Compound	Symmetry	Case	measured	Functional	Remark	Result
free-standing (211) slab of antipolar orthorhombic (Pbca) Hf$_{0.5}$Zr$_{0.5}$O$_{2}$ with 5 cation layers	-	indexed on a 10.0 × 5.2 × 5.1 Å cell, Hf and Zr in alternate planes, in-plane lattice relaxed, with areas as cut, bare	-	one-shot HSE06 on r2SCAN+rVV10 orbitals and geometries	not checked against measurements	surface energy (mean of both faces) 1.14 J/m2; energy relative to the bulk monoclinic (P21/c) phase 376.2 meV per cation; energy of the crystal that it was cut from relative to the bulk monoclinic (P21/c) phase 54.8 meV per cation
Ti	P63/mmc	(0 1 -1 11) surface, unreconstructed, vicinal to (0001)	-	GGA-PBEsol	not checked against measurements	surface energy 2.23 J/m2
unsupported (001) nanosheet of 6 cation layers taken from the Pbcn polymorph of GeO$_{2}$ (isostructural with α-PbO$_{2}$)	-	indexed on a 4.3 × 5.3 × 4.8 Å cell, 2×1 cell, with 5 H2O taken up on each face per 46 Å² cell	-	LDA on r2SCAN+rVV10 geometries	the same calculation in r2SCAN+rVV10 missed its lab check	surface energy (mean of both faces, relative to the crystal and free H2O at 0 K) -1.39 J/m2; energy change from the bare film (per H2O taken up, negative if favorable) -1.694 eV
free-standing SnO$_{2}$(110) thin film (rutile, P42/mnm, 2 cation layers)	-	bare	-	r2SCAN+rVV10	not checked against measurements	surface energy (mean of both faces) 1.39 J/m2; energy relative to the bulk rutile (P42/mnm) phase 931.5 meV per cation; magnitude of the difference between its faces' vacuum levels 0.00 eV
a free-standing (010) film of 10 cation layers cut from θ (C2/m) Al2O3	-	indexed on a 11.8 × 2.9 × 5.6 Å cell, with 3 HF taken up on each face per 64 Å² cell	-	r2SCAN+rVV10	not checked against measurements	surface energy (mean of both faces, relative to the crystal and free HF at 0 K) 0.30 J/m2; energy relative to the bulk α (corundum, R-3c) phase and free HF at 0 K 136.1 meV per cation; energy of the crystal that it was cut from relative to the bulk α (corundum, R-3c) phase 76.9 meV per cation; energy change from the bare film (per HF taken up, negative if favorable) -2.463 eV
free-standing (201) slab of antipolar orthorhombic (Pbca) ZrO$_{2}$ with 12 cation layers	-	indexed on a 10.1 × 5.3 × 5.1 Å cell, bare	-	r2SCAN+rVV10	not checked against measurements	surface energy (mean of both faces) 1.76 J/m2; energy relative to the bulk monoclinic (P21/c) phase 366.5 meV per cation; energy of the crystal that it was cut from relative to the bulk monoclinic (P21/c) phase 21.0 meV per cation; magnitude of the difference between its faces' vacuum levels 0.00 eV
freestanding corundum-type Ga$_{2}$O$_{3}$ (α phase, R$\bar{3}$c) nanosheet with (10$\bar{1}$0) faces and a thickness of 10 cation layers	-	indexed on a 5.0 × 5.0 × 13.4 Å cell, with 3 H2O taken up on each face per 67 Å² cell	-	PBEsol on r2SCAN+rVV10 geometries	the same calculation in r2SCAN+rVV10 missed its lab check	surface energy (mean of both faces, relative to the crystal and free H2O at 0 K) 0.41 J/m2; energy change from the bare film (per H2O taken up, negative if favorable) -1.653 eV
a free-standing (10-11) film of 6 cation layers cut from hexagonal (P-3m1) La2O3	-	indexed on a 3.9 × 3.9 × 6.1 Å cell, 2×1 cell, with 3 H2O taken up on each face per 55 Å² cell	-	PBEsol on r2SCAN+rVV10 geometries	the same calculation in r2SCAN+rVV10 missed its lab check	surface energy (mean of both faces, relative to the crystal and free H2O at 0 K) -0.35 J/m2; energy change from the bare film (per H2O taken up, negative if favorable) -1.756 eV
a free-standing (100) film of 8 cation layers cut from anatase (I41/amd) TiO2	-	2×1 cell, with 2 × (O replaced by 2 Cl) on each face per 72 Å² cell	-	r2SCAN+rVV10	not checked against measurements	surface energy (mean of both faces, relative to the crystal and free HCl and H2O at 0 K) 0.39 J/m2; energy change from the bare film (per O replaced by 2 Cl, taking up HCl and giving off H2O, negative if favorable) -1.309 eV; magnitude of the difference between its faces' vacuum levels 0.00 eV; change in ionisation energy from the bare film (from the bulk band edge, mean of both faces) 1.39 eV
free-standing (010) slab of antipolar orthorhombic (Pbca) HfO$_{2}$ with 6 cation layers	-	indexed on a 10.0 × 5.2 × 5.0 Å cell, with 2 × (O replaced by 2 F) on each face per 50 Å² cell	-	one-shot HSE06 on r2SCAN+rVV10 orbitals and geometries	not checked against measurements	surface energy (mean of both faces, relative to the crystal and free HF and H2O at 0 K) -0.06 J/m2; energy relative to the bulk monoclinic (P21/c) phase and free HF and H2O at 0 K 41.7 meV per cation; energy of the crystal that it was cut from relative to the bulk monoclinic (P21/c) phase 56.9 meV per cation
freestanding ZnO thin film with (0001) orientation and 10 cation layers derived from the wurtzite structure (P63mc)	-	2×2 cell, with 2 × (F⁻ added on the positive face and H⁺ added on the negative face) per 36 Å² cell	-	r2SCAN on r2SCAN+rVV10 geometries	not checked against measurements	surface energy (mean of both faces, relative to the crystal and free HF at 0 K) 0.32 J/m2; energy relative to the bulk wurtzite (P63mc) phase and free HF at 0 K 35.6 meV per cation; energy change from the bare film (per pair of charges put on the faces, taking up HF, negative if favorable) -3.820 eV
Co	P63/mmc	(40-43) surface, unreconstructed, terrace ending in a close pair of planes, vicinal to (10-11), lowest-energy edge termination in PBEsol, whose least coordinated atom is Co with 8 neighbours	Co (Fm-3m): mean surface energy = 1.95 J/m² (solid at melting point)	GGA-PBEsol	not checked against measurements	surface energy 2.87 J/m2